Computed values

Task: estimate the r2SCAN+rVV10 on rescaled r2SCAN geometries result for a F$_\text{i}$ center in hexagonal vanadium disilicide (VSi$_{2}$) (space group P6$_{2}$22) (most favorable position, F surrounded by 1 Si and 2 V atoms, with respect to F in gaseous F$_{2}$) (remark: not checked against measurements).
Answer: solution energy without ZPE correction 1.33 eV and ZPE-corrected solution energy (ZPE from r2SCAN) 1.38 eV

Task: estimate the r2SCAN result for an Al$_\text{Si}$ center in orthorhombic titanium monosilicide (TiSi) (space group Pnma) (remark: not checked against measurements).
Answer: solution energy of Al relative to bulk Al and bulk Si 0.88 eV

Task: estimate the RPBE on r2SCAN geometries result for Bi on N's site in TaN (space group P-62m) (remark: not checked against measurements; may not be converged with the cell's size).
Answer: E$_{sol}$(Bi) vs. bulk Bi and N$_{2}$ 12.09 eV

Task: estimate the r2SCAN+rVV10 on rescaled r2SCAN geometries result for an I$_\text{i}$ center in cubic platinum dialuminide (PtAl$_{2}$) (space group Fm$\bar{3}$m) (minimum-energy configuration, I_Pt plus kicked-out Pt, I coordination 8 Al + 1 Pt, off-lattice host Pt, μ_I from HI (reactant) and H$_{2}$ (product)) (remark: not checked against measurements; the lowest interstitial has a host atom off its site, which may take a high barrier to reach; in the undisturbed crystal it would dissolve less, bind to vacancies much more strongly and perhaps move faster).
Answer: solution energy without ZPE correction 2.11 eV and ZPE-corrected solution energy (ZPE from r2SCAN) 2.12 eV